DFT results

HSE12s run on B2 AlRu finished: density of states within about 0.4 eV of the Fermi energy = 0.607 states/eV per atom
SevenNet-0 (machine-learned potential) run on Zr2TiCo6P6 in Fmmm finished: formation energy from the elements = -0.90 eV/atom
DFT-PBEsol run on In2ZrCl6 (indium zirconium chloride) in C2/m, (001) slab, film thickness 5.7 Å finished: electron affinity (EA) = 4.14 eV
HISS run on Ca2IrPt3Si4 (calcium iridium platinum silicide) in P-4m2, neutral missing Si atom (site 2 of 3), 30-atom host supercell finished: density of states within about 0.4 eV of the Fermi energy = 0.292 states/eV per atom
DFT-r2SCAN run on intermetallic Ni3Au2CuSn2 in Pm, neutral missing Au atom (next to 2 Au, 6 Ni and 4 Sn), supercell size: 32 atoms, reference: pure elements (remark: doubtful: it includes the strain energy of another functional's geometry) finished: energy of formation = -0.02 eV
rVV10 run on Hf2ZrSn2Se10 (hafnium zirconium tin selenide) in P-1, Sb replacing Se (next to 1 Hf and 2 Sn), substituted fraction x = 1/20 finished: density of states within about 0.4 eV of the Fermi energy = 0.195 states/eV per atom
PET-OMat-S (machine-learned potential) run on intermetallic CoCu2Al in R3m (remark: without LO-TO splitting) finished: maximum zone-center phonon frequency (no LO-TO splitting) = 326 cm-1
DFT-r2SCAN run on In2PSb in Pm, Cd replacing In (site 4 of 6), substituted fraction x = 1/12 finished: lattice parameter a = 6.323 angstrom, length of lattice vector b = 4.296 angstrom, unit-cell parameter c = 13.25 angstrom, average distance from the dopant site to its 4 nearest neighbors = 2.702 angstrom, relative change in mean atomic volume = -0.506 %
r²SCAN+rVV10 run on VW2GeSi5 in Fmm2 (remark: doubtful: it includes the strain energy of another functional's geometry) finished: formation energy from the elements = -0.30 eV/atom
optPBE-vdW run on HfTaV2Ge2 (hafnium tantalum vanadium germanide) in P4mm, Sc replacing Hf, substituted fraction x = 1/4 finished: density of states within about 0.4 eV of the Fermi energy = 0.490 states/eV per atom
SevenNet-l3i5 (machine-learned potential) run on RuRhAl4 in Cmmm finished: mean atomic volume = 14.2 A^3/atom
r²SCAN+rVV10 run on Mg2C3 (magnesium carbide) in Pnnm, Fe replacing Mg, substituted fraction x = 1/16 finished: cell spin magnetic moment = 4 μB, maximum site-projected spin moment = 3.253 μB
PET-OMat-S (machine-learned potential) run on U2Pd2In in P4/mbm, (100) surface, 11.2 Å film finished: surface energy γ = 1.28 J m⁻²
DFT-HSE06 run on Li2CaAg2P2 (lithium calcium silver phosphide) in R-3m, (10-11) slab, film thickness 10.9 Å finished: ionization potential = 3.79 eV
DFT-PBEsol run on Zr12C6AsP2Se3 in P-62m finished: formation energy from the elements = -1.23 eV/atom
DFT-r2SCAN run on Sr2ZnAsBi in Cmc2_1 finished: CBM effective mass = 0.54 m₀
DFT (LDA) run on MgGeP2 in I-42d, Si substituting for Mg, 1 in 8 (remark: doubtful: it includes the strain energy of another functional's geometry) finished: substitution energy E_sub = 2.02 eV
DFT-r2SCAN run on Ta7NbC4 (tantalum niobium carbide) in Pm finished: formation energy from the elements = -0.71 eV/atom
WC run on Ti6NbMoC4 (titanium niobium molybdenum carbide) in R3m, neutral H interstitial, 24-atom host supercell finished: density of states within about 0.4 eV of the Fermi energy = 0.741 states/eV per atom
DFT-PBEsol run on intermetallic SrMg2Sn4 in P-1, Ge replacing Sn (site 4 of 4), substituted fraction x = 1/16 finished: substitution energy E_sub = 0.10 eV
HSE12 run on AlCuSeTe in Cc finished: CBM effective mass = 0.15 m₀
DFT-HSE06 run on MgCd3S3Se in P3m1, (11-20) surface, 8.3 Å film finished: ⟨d_NN⟩ = 2.475 angstrom, vertical distance between the film's topmost and bottommost nuclei = 6.988 angstrom, shortest interatomic distance d_min = 2.375 angstrom
HSE12s run on intermetallic VIr3 in Pm-3m, (311) slab, film thickness 5.7 Å finished: WF = 4.71 eV
MEAM (force field) run on intermetallic FeCo3 in P-3m1 (remark: without LO-TO splitting) finished: maximum zone-center phonon frequency (no LO-TO splitting) = 284 cm-1
DFT-r2SCAN run on HfW2Fe9 in R-3m, neutral W vacancy, 36-atom cell finished: density of states within about 0.4 eV of the Fermi energy = 0.669 states/eV per atom, spin polarization near E_F = 0.24 %, cell spin magnetic moment = 59.31 μB, maximum site-projected spin moment = 2.587 μB
DFT-PBEsol run on Ta2SnO6 (tantalum tin oxide) in C2/m, (010) slab, film thickness 3.8 Å finished: ionization potential = 5.70 eV
HISS run on PdAuIn4 in P4/mmm, (101) surface, 14.9 Å film finished: density of states within about 0.2 eV of the Fermi energy = 0.359 states/eV per atom
DFT-PBEsol run on HfTiCN in P4/mmm, (110) slab, film thickness 6.6 Å finished: density of states within about 0.2 eV of the Fermi energy = 0.303 states/eV per atom
DD-r²SCANH run on Zr3GeO8 in I-42m, Sn replacing Ge, substituted fraction x = 1/4 finished: calculated maximum bandgap in the neighbourhood of the Fermi energy = 6.464 eV, calculated highest occupied to lowest unoccupied eigenvalue gap = 6.464 eV
DFT (LDA) run on 2H-VS2, two-dimensional crystal, 1-layer finished: net magnetization = 0.00 μB per atom
rVV10 run on W3Mo2S10 (tungsten molybdenum sulfide) in Cm finished: formation energy from the elements = -0.93 eV/atom
MACE-MPA-0 (machine-learned potential) run on intermetallic MnFe7 in I4/mmm, (100) slab, film thickness 7.9 Å finished: surface energy γ = 2.48 J m⁻²